Calculations on the aqueous cleavage of the Si-O bond of Si(OSiH3)2(OH)-OH (a cluster model of SiO2) by HF (3 further explicit waters, etchant at 1 mol/L, associative path) with DLPNO-CCSD(T)/CBS//B3LYP-D4 plus ωB97M-V/SMD solvation (remark: this method missed its lab check) yield a Gibbs energy of the reactant complex relative to the separated reactants (25 °C) of 26.1 kJ/mol, a Gibbs energy of the first transition state relative to the separated reactants (Si-F forms and H transfer, 25 °C) of 68.2 kJ/mol, a Gibbs energy of the first intermediate relative to the separated reactants (adduct, 25 °C) of 52.0 kJ/mol, a Gibbs energy of the second transition state relative to the separated reactants (2 H transfers, 25 °C) of 67.7 kJ/mol, a Gibbs energy of the second intermediate relative to the separated reactants (adduct, 25 °C) of 26.2 kJ/mol and a Gibbs energy of the third transition state relative to the separated reactants (Si-O breaks, 25 °C) of 37.5 kJ/mol.

Calculations on θ-CuAl2 (101)[010] STGB containing Zn substituted for Cu (solute coverage 1.08 atoms/nm²) with PBEsol (remark: not checked against measurements; a lower structure of the clean boundary exists; the solute's site lies off the boundary plane) yield a segregation energy from the same sort of site in bulk CuAl2 (negative if bound) (most stable site) of -0.01 eV.

With HSE06, we obtain for substitutional Zn next to substitutional N (Zn_{Si}–N_{Si}) in diamond cubic Si (charge 0, spin 1/2, about Cs symmetry, nucleus: Si with 3 Si at 2.33 to 2.36 Å and 1 Zn at 2.39 Å, 3.87 Å from the atom with the most spin) (remark: rough, as it's sensitive to the k-mesh; the isotropic part lacks core polarization) a principal ²⁹Si hyperfine value (smallest in size) of 10.5 MHz, a principal ²⁹Si hyperfine value (middle in size) of 13.5 MHz and a principal ²⁹Si hyperfine value (largest in size) of 14.5 MHz.

With DD-PBE0, we obtain for N on O's site in amorphous Ga-Zn oxide (Ga:Zn = 5:1) (at an O site originally bonded to Ga at 1.79 Å, Ga at 1.88 Å, Ga at 1.91 Å, Fermi level at the conduction band minimum, against ½N2 and ½O2) (remark: a learned potential made the glass; not checked against measurements, and a related check on crystals missed; one site in one model) a formation energy (charge +1) of 7.21 eV and a formation energy (charge -1) of 2.31 eV.

Calculations on Ga-site Mo (Mo_{Ga}) in α-Ga2O3 (direction-averaged, q = +3, n_def = 1e20 cm⁻³, carrier-phonon scattering not included) with HSE06 (partly with r2SCAN force constants) + T-matrix and Boltzmann transport (remark: the same calculation in r2SCAN missed its lab check on dopants that give free carriers; the defect's scattering is probably a little low; the change in the bonds probably reaches beyond the atoms calculated) yield a reduction of the lattice thermal conductivity at 300 K of 17 % and an added thermal resistivity at 300 K of 14 m K/kW.

With optB88-vdW on rev-vdW-DF2 geometries, we obtain for an ordered monolayer of the carboxylic acid C3H6O2 (R-COOH → RCOO* + ½ H2, R = ethyl) on bare Cu(111) surface (3.64 molecules/nm², 1 per cell) (remark: not checked against measurements; noisy by about 0.05 eV) a work function of the uncoated surface of 5.08 eV.

With harmonic transition-state theory on r2SCAN+rVV10//rev-vdW-DF2, we obtain for the reaction Ni(tmeda)Cl2* + Si* → Ni(tmeda)Cl* + SiCl* on Si-terminated NiSi2(111) (tmeda: tetramethylethylenediamine) (remark: the same calculation in rev-vdW-DF2 missed its lab check on barriers; further bonds break past the saddle) a log10 of the forward rate constant in s⁻¹ (200 °C, per site at unit coverages) of 5.4, a log10 of the forward rate constant in s⁻¹ (300 °C, per site at unit coverages) of 6.7, a log10 of the forward rate constant in s⁻¹ (400 °C, per site at unit coverages) of 7.6 and a log10 of the backward rate constant in s⁻¹ (300 °C, per site at unit coverages) of -2.1.

Calculations on Pd5AgP in P4/mmm, no. 123 with r2SCAN + Boltzmann transport (remark: this method missed its lab check) yield an electron mean free path at 295 K, as ρλ over the phonon-limited resistivity (along a) of 14.7 nm, an electron mean free path at 295 K, as ρλ over the phonon-limited resistivity (along c) of 12.2 nm, a current-weighted electron mean free path at 295 K (along a) of 15.8 nm and a current-weighted electron mean free path at 295 K (along c) of 13.3 nm.

With r2SCAN+rVV10, we obtain for CH4 adsorbed on Ru(0001)-(2×2)-O with 0.25 ML O in hcp hollows (molecular adsorption, coverage 0.99 nm⁻²) (remark: not checked against measurements) an adsorption energy (negative if bound) of -0.37 eV.

With PBEsol ΔSCF on r2SCAN+rVV10 geometries, we obtain for a C atom (bonded to 3 H and C) of intact adsorbed BuSH on Ir(111), with a quarter layer of O in fcc hollows (2×2) (coverage 0.98 per nm²) (remark: not checked against measurements) a core-level C 1s binding-energy shift (relative to C bonded to 3 H and C in gaseous BuSH, after adding the adsorbate-free surface's work function) of -0.86 eV.

With RPBE//rev-vdW-DF2, we obtain for Mo/N-terminated β-Mo2N(001) covered with atomic oxygen (slab cell with a surface area of 1.08 nm²) (remark: not checked against measurements; the surface itself rearranges) a mean formation energy per adsorbate (13.0 per nm², against O2(g)) of -2.44 eV.

With r2SCAN, we obtain for a Ga atom (bonded to 4 O; 2.25 Å from the defect) at an O vacancy (charge +2; the missing O was bonded to 2 Ga and 1 Zn; nearest metals Ga at 2.2 Å, Zn at 2.3 Å, Ga at 2.6 Å, Zn at 3.0 Å and Ga at 3.3 Å) in a-InGaZnO4 at a low density of 5.24 g/cm³ (remark: not checked against measurements; a learned potential made the glass; the structure isn't a minimum in HSE06; includes a lasting rearrangement of the glass; without the cell's charged background, about 0.2 eV higher per unit of positive charge; with the core hole its sign may differ) an initial-state Ga 1s binding-energy shift (relative to its element's mean in the defect-free film) of -0.20 eV and an initial-state Ga 1s binding-energy shift (relative to the same atom without the defect) of -0.09 eV.

With TASK on r2SCAN geometries, we obtain for tetragonal SnO2 (P42/mnm) with 2.08% of the O atoms replaced by Br (1.1×10²¹ cm⁻³) (periodic array of neutral dopants, at the undoped r2SCAN lattice, site symmetry m, no spin-orbit coupling) (remark: the same calculation in HSE06 missed its lab check; another form is close in energy, and other methods may prefer it) a calculated change in the band gap on doping (between the host-like band edges) of -0.018 eV.

With scalar-relativistic r2SCAN, we obtain for the isolated neutral Sb–Ta diatomic system (lowest-lying state found, taken as positive with the positive pole at Ta) a dipole moment (0.4 Å apart) of 0.59 D, a dipole moment (0.45 Å apart) of 3.06 D, a dipole moment (0.5 Å apart) of 1.66 D, a dipole moment (0.6 Å apart) of 5.80 D, a dipole moment (0.7 Å apart) of 5.47 D and a dipole moment (0.8 Å apart) of 5.10 D.

With r2SCAN+rVV10, we obtain for a free-standing (010) film of 6 cation layers cut from polar orthorhombic (Pca21) Hf0.5Zr0.5O2 (polar axis c, Hf and Zr in alternate planes, with 2 × (O replaced by 2 F) on each face per 27 Å² cell) (remark: not checked against measurements; it may have no barrier to the lower form; only metastable) a polar displacement in the film's middle as a share of the bulk's (along the bulk's direction) of 64 %, a polar displacement of the cations relative to the anions in the film's middle (in-plane magnitude) of 0.185 Å and a polar displacement of the cations relative to the anions in the film's middle (out-of-plane magnitude) of 0.000 Å.

Calculations on a surface Al atom (bonded to 5 O; 1.5 Å below the adsorbate-free surface's top heavy atom) beside intact adsorbed WF6 on bare α-Al2O3(0001) (coverage 0.73 per nm²) with HSE06 ΔSCF on r2SCAN+rVV10 geometries (remark: its lab check passed, but had no case like this; partly dissociated, with a bond stretched by over 18%; at best metastable, as a reacted form is lower; a bond of the surface opens) yield a core-level Al 2p3/2 binding-energy shift (relative to the substrate's own line) of 0.25 eV.